Simulation summary

Ag2Cr2SbS6 in C2/m, at 300 K by r²SCAN => 50% quantile of the κ_L-weighted phonon frequency distribution for a 100 nm grain size 79 cm^-1, 90% quantile of the κ_L-weighted phonon frequency distribution for a 100 nm grain size 175 cm^-1
CdCu2GeS3Se in Cm, hole transport by HSE06 + spin-orbit coupling => peak thermoelectric power factor per relaxation time at room temperature 15 ×10¹⁰ W/(m K² s), peak thermoelectric power factor per relaxation time at 600 K 45 ×10¹⁰ W/(m K² s), peak thermoelectric power factor per relaxation time at 900 K 76 ×10¹⁰ W/(m K² s)
As2O9Zr2 in C2/m by r²SCAN => static dielectric constant ε_0 10.7
C5HF4N in Pnma by r2SCAN+rVV10 => average second-order on-site IFC of C atoms 808 N/m, average second-order on-site IFC of H atoms 231 N/m, average second-order on-site IFC of N atoms 653 N/m, average second-order on-site IFC of F atoms 262 N/m